Calculated properties

Task: estimate the RPBE//rev-vdW-DF2 result for an adlayer of Me-amd on Si-terminated NiSi2(111) (1.54 nm² cell, Me-amd: N,N'-dimethylacetamidinate) (remark: not checked against measurements; at best metastable in rev-vdW-DF2; a forced packing, past saturation).
Answer: mean formation energy per adsorbate (4.6 per nm², against CH4(g), NH3(g) and H2(g)) 6.76 eV

Task: estimate the rev-vdW-DF2 result for a layer of surface-bound N(CH3)2 on a (110) slab of tetragonal MoSi2 terminated by both Mo and Si atoms (lateral cell area: 1.25 nm²) (remark: not checked against measurements; a forced packing, past saturation).
Answer: mean formation energy per adsorbate (6.4 per nm², against CH4(g), NH3(g) and H2(g)) 1.97 eV

Q: What does r2SCAN+rVV10//rev-vdW-DF2 give for SiCl adsorbed on Ni/Si-terminated NiSi(111) (lateral cell area: 1.16 nm²) (remark: not checked against measurements; at best metastable in rev-vdW-DF2)?
A: The mean formation energy per adsorbate (10.4 per nm², against SiH4(g), HCl(g) and H2(g)) is -0.94 eV.

Task: estimate the RPBE//rev-vdW-DF2 result for Cl adatom layer on the (0001) face of cobalt (lateral cell area: 0.85 nm²) (remark: not checked against measurements).
Answer: mean formation energy per adsorbate (1.2 per nm², against Cl2(g)) -1.90 eV, mean formation energy per adsorbate (2.4 per nm², against Cl2(g)) -1.88 eV, mean formation energy per adsorbate (4.7 per nm², against Cl2(g)) -1.86 eV, mean formation energy per adsorbate (5.9 per nm², against Cl2(g)) -1.81 eV, mean formation energy per adsorbate (7.1 per nm², against Cl2(g)) -1.73 eV and mean formation energy per adsorbate (8.2 per nm², against Cl2(g)) -1.65 eV

Q: What does RPBE//rev-vdW-DF2 give for the Sc/Si-terminated ScSi(010) surface with a layer of adsorbed NH2 (lattice parameters c < a < b) (lateral cell area: 1.16 nm²) (remark: not checked against measurements)?
A: The mean formation energy per adsorbate (0.9 per nm², against NH3(g) and H2(g)) is -1.01 eV, the mean formation energy per adsorbate (3.4 per nm², against NH3(g) and H2(g)) is -1.00 eV, the mean formation energy per adsorbate (5.2 per nm², against NH3(g) and H2(g)) is -0.83 eV and the mean formation energy per adsorbate (6.9 per nm², against NH3(g) and H2(g)) is -0.73 eV.

Task: estimate the RPBE//rev-vdW-DF2 result for the CH/ZrSi2(021) adlayer (Si-terminated substrate, axes c < a < b) (lateral cell area: 0.92 nm²) (remark: not checked against measurements; the surface itself rearranges).
Answer: mean formation energy per adsorbate (8.7 per nm², against CH4(g) and H2(g)) 1.83 eV and mean formation energy per adsorbate (10.9 per nm², against CH4(g) and H2(g)) 2.01 eV

Q: What does rev-vdW-DF2 give for N(CH3)2 adlayer on Si-terminated Mo5Si3(110) (lateral cell area: 1.01 nm²) (remark: not checked against measurements; a forced packing, past saturation)?
A: The mean formation energy per adsorbate (7.0 per nm², against CH4(g), NH3(g) and H2(g)) is 2.04 eV.

Task: estimate the r2SCAN+rVV10//rev-vdW-DF2 result for aluminum adlayer on Al3Sc(111) with mixed Al/Sc termination (lateral cell area: 1.16 nm²) (remark: not checked against measurements; at best metastable in rev-vdW-DF2; lies above a mixture of thinner and denser layers in rev-vdW-DF2).
Answer: mean formation energy per adsorbate (15.5 per nm², against Al(s)) 0.02 eV

Task: estimate the RPBE//rev-vdW-DF2 result for Si-terminated NbSi2(10-12) with an adlayer of Nb atoms (lateral cell area: 1.53 nm²) (remark: not checked against measurements; the surface itself rearranges; may be far too high, as forms that rebuild the surface were set aside).
Answer: mean formation energy per adsorbate (6.5 per nm², against Nb(s)) 0.09 eV and mean formation energy per adsorbate (7.8 per nm², against Nb(s)) 0.11 eV

Q: What does r2SCAN+rVV10//rev-vdW-DF2 give for an adlayer of atomic Co on Si-terminated CoSi2(111) (1.12 nm² cell) (remark: not checked against measurements; the surface itself rearranges; at best metastable in rev-vdW-DF2; lies above a mixture of thinner and denser layers in rev-vdW-DF2; may include the slab's own magnetism)?
A: The mean formation energy per adsorbate (13.5 per nm², against Co(s)) is 0.32 eV, the mean formation energy per adsorbate (16.1 per nm², against Co(s)) is 0.36 eV and the mean formation energy per adsorbate (21.5 per nm², against Co(s)) is 0.33 eV.

Task: estimate the RPBE//rev-vdW-DF2 result for an adlayer of N(CH3)2 on Al/Co-terminated CoAl(110) (0.91 nm² cell) (remark: not checked against measurements; the surface itself rearranges; at best metastable in rev-vdW-DF2; a forced packing, past saturation; lies above a mixture of thinner and denser layers in rev-vdW-DF2).
Answer: mean formation energy per adsorbate (7.7 per nm², against CH4(g), NH3(g) and H2(g)) 4.83 eV

Task: estimate the rev-vdW-DF2 result for a C5H5 adsorbate layer on the rhodium (211) surface (lateral cell area: 1.78 nm²) (remark: not checked against measurements; a forced packing, past saturation).
Answer: mean formation energy per adsorbate (5.1 per nm², against CH4(g) and H2(g)) 5.10 eV

Q: What does RPBE//rev-vdW-DF2 give for an adlayer of iPr-amd on Ni(111) (1.32 nm² cell, iPr-amd: N,N'-diisopropylacetamidinate) (remark: not checked against measurements; the surface itself rearranges; at best metastable in rev-vdW-DF2; a forced packing, past saturation)?
A: The mean formation energy per adsorbate (3.0 per nm², against CH4(g), NH3(g) and H2(g)) is 11.96 eV.

Task: estimate the rev-vdW-DF2 result for an adlayer of CuCp on Cu(111) (lateral cell area: 0.9 nm²) (remark: not checked against measurements; lies above a mixture of thinner and denser layers in rev-vdW-DF2).
Answer: mean formation energy per adsorbate (2.2 per nm², against Cu(s), CH4(g) and H2(g)) 5.78 eV

Q: What does r2SCAN+rVV10//rev-vdW-DF2 give for W adatom layer on the Si-terminated (112) face of tetragonal-phase WSi2 (lateral cell area: 1.24 nm²) (remark: not checked against measurements; at best metastable in rev-vdW-DF2)?
A: The mean formation energy per adsorbate (18.5 per nm², against W(s)) is 0.97 eV.

Q: What does r2SCAN+rVV10//rev-vdW-DF2 give for an acetylacetonate adlayer on the Al/Ni-terminated NiAl(110) slab (1.64 nm² cell, acac: acetylacetonate) (remark: not checked against measurements; the surface itself rearranges; at best metastable in rev-vdW-DF2; may be far too high, as forms that rebuild the surface were set aside)?
A: The mean formation energy per adsorbate (4.9 per nm², against CH4(g), H2O(g) and H2(g)) is 5.68 eV.

Q: What does optB88-vdW//rev-vdW-DF2 give for an adlayer of Cp on Al-terminated θ-CuAl2(001) (lateral cell area: 1.83 nm²) (remark: not checked against measurements; lies above a mixture of thinner and denser layers in rev-vdW-DF2)?
A: The mean formation energy per adsorbate (3.3 per nm², against CH4(g) and H2(g)) is 5.15 eV.

Q: What does rev-vdW-DF2 give for an adlayer of tmm on Al/Ru-terminated RuAl(110) (1.01 nm² cell, tmm: trimethylenemethane) (remark: not checked against measurements; a forced packing, past saturation)?
A: The mean formation energy per adsorbate (4.9 per nm², against CH4(g) and H2(g)) is 4.13 eV and the mean formation energy per adsorbate (5.9 per nm², against CH4(g) and H2(g)) is 4.69 eV.

Q: What does RPBE//rev-vdW-DF2 give for CH3O adsorbed on Ru(10-11) (lateral cell area: 0.93 nm²)?
A: The mean formation energy per adsorbate (1.1 per nm², against CH4(g), H2O(g) and H2(g)) is 0.90 eV, the mean formation energy per adsorbate (3.2 per nm², against CH4(g), H2O(g) and H2(g)) is 1.09 eV, the mean formation energy per adsorbate (4.3 per nm², against CH4(g), H2O(g) and H2(g)) is 1.18 eV, the mean formation energy per adsorbate (6.5 per nm², against CH4(g), H2O(g) and H2(g)) is 1.26 eV, the mean formation energy per adsorbate (7.6 per nm², against CH4(g), H2O(g) and H2(g)) is 1.37 eV and the mean formation energy per adsorbate (8.6 per nm², against CH4(g), H2O(g) and H2(g)) is 1.51 eV.

Q: What does rev-vdW-DF2 give for an adlayer of EtCp on Si-terminated IrSi(011) (axes b < a < c) (1.57 nm² cell) (remark: not checked against measurements)?
A: The mean formation energy per adsorbate (5.1 per nm², against CH4(g) and H2(g)) is 6.51 eV.

Task: estimate the RPBE//rev-vdW-DF2 result for an adlayer of atomic C on Si/Ti-terminated Ti5Si3(0001) (1.44 nm² cell) (remark: not checked against measurements; the program warned about an electronic state).
Answer: mean formation energy per adsorbate (0.7 per nm², against CH4(g) and H2(g)) -0.78 eV

Q: What does RPBE//rev-vdW-DF2 give for CHC on Ni-terminated delta-Ni2Si(100), cell setting b < a < c (lateral cell area: 1.05 nm²) (remark: not checked against measurements; the surface itself rearranges; at best metastable in rev-vdW-DF2)?
A: The mean formation energy per adsorbate (11.5 per nm², against CH4(g) and H2(g)) is 4.87 eV.

Task: estimate the r2SCAN+rVV10//rev-vdW-DF2 result for an adlayer of atomic Cl on N-terminated ε-TaN(10-11) (1.12 nm² cell) (remark: not checked against measurements; the surface itself rearranges; at best metastable in rev-vdW-DF2; a forced packing, past saturation).
Answer: mean formation energy per adsorbate (14.3 per nm², against Cl2(g)) -1.54 eV

Q: What does RPBE//rev-vdW-DF2 give for an adlayer of atomic O on Al/Ir-terminated IrAl(110) (1.02 nm² cell) (remark: not checked against measurements)?
A: The mean formation energy per adsorbate (1.0 per nm², against O2(g)) is -2.28 eV, the mean formation energy per adsorbate (3.9 per nm², against O2(g)) is -2.50 eV, the mean formation energy per adsorbate (5.9 per nm², against O2(g)) is -2.49 eV and the mean formation energy per adsorbate (7.8 per nm², against O2(g)) is -2.49 eV.

Task: estimate the RPBE//rev-vdW-DF2 result for I adatom layer on the (110) face of tungsten (lateral cell area: 1.14 nm²).
Answer: mean formation energy per adsorbate (0.9 per nm², against I2(g)) -2.01 eV, mean formation energy per adsorbate (1.8 per nm², against I2(g)) -1.99 eV, mean formation energy per adsorbate (2.6 per nm², against I2(g)) -1.98 eV, mean formation energy per adsorbate (3.5 per nm², against I2(g)) -2.00 eV, mean formation energy per adsorbate (4.4 per nm², against I2(g)) -1.90 eV and mean formation energy per adsorbate (5.3 per nm², against I2(g)) -1.81 eV

Task: estimate the rev-vdW-DF2 result for an atomic iodine overlayer on the silicon-terminated (021) face of C49-TiSi2 (unit cell with a < c < b) (lateral cell area: 1.36 nm²) (remark: not checked against measurements; the surface itself rearranges).
Answer: mean formation energy per adsorbate (8.8 per nm², against I2(g)) -1.07 eV

Task: estimate the optB88-vdW//rev-vdW-DF2 result for an adlayer of SiH on the Si termination of MnP-type RhSi(011) in the b < a < c setting (lateral cell area: 1.58 nm²) (remark: not checked against measurements).
Answer: mean formation energy per adsorbate (13.3 per nm², against SiH4(g) and H2(g)) -0.24 eV

Task: estimate the RPBE//rev-vdW-DF2 result for an adlayer of IrCp on Ir(211) (lateral cell area: 1.09 nm²) (remark: not checked against measurements; a forced packing, past saturation).
Answer: mean formation energy per adsorbate (5.5 per nm², against Ir(s), CH4(g) and H2(g)) 8.13 eV

Q: What does optB88-vdW//rev-vdW-DF2 give for CH3C adlayer on Si-terminated Mo3Si(110) (lateral cell area: 1.35 nm²) (remark: not checked against measurements)?
A: The mean formation energy per adsorbate (9.6 per nm², against CH4(g) and H2(g)) is 2.28 eV, the mean formation energy per adsorbate (10.3 per nm², against CH4(g) and H2(g)) is 2.43 eV and the mean formation energy per adsorbate (11.8 per nm², against CH4(g) and H2(g)) is 2.71 eV.

Q: What does RPBE//rev-vdW-DF2 give for an adlayer of atomic I on Mo/N-terminated β-Mo2N(001) (1.08 nm² cell) (remark: not checked against measurements)?
A: The mean formation energy per adsorbate (6.5 per nm², against I2(g)) is -1.46 eV.

Task: estimate the r2SCAN+rVV10//rev-vdW-DF2 result for PtSi(011) (Si termination, axes b < a < c) with a CHC adlayer (lateral cell area: 1.58 nm²) (remark: not checked against measurements).
Answer: mean formation energy per adsorbate (0.6 per nm², against CH4(g) and H2(g)) 3.74 eV, mean formation energy per adsorbate (2.5 per nm², against CH4(g) and H2(g)) 3.74 eV, mean formation energy per adsorbate (5.1 per nm², against CH4(g) and H2(g)) 3.74 eV and mean formation energy per adsorbate (6.3 per nm², against CH4(g) and H2(g)) 3.97 eV

Task: estimate the r2SCAN+rVV10//rev-vdW-DF2 result for an adlayer of TiCp on Si-terminated TiSi(210) (axes b < c < a) (0.97 nm² cell) (remark: not checked against measurements).
Answer: mean formation energy per adsorbate (1.0 per nm², against Ti(s), CH4(g) and H2(g)) 4.66 eV